Simulation summary

| crystal | symmetry | case | theory | density of states within about 0.2 eV of the Fermi level [states/eV per atom] |
|---|---|---|---|---|
| orthorhombic intermetallic NiAl2(001) | Immm | film 12.0 angstroms in thickness | GGA-PBE | 0.528 |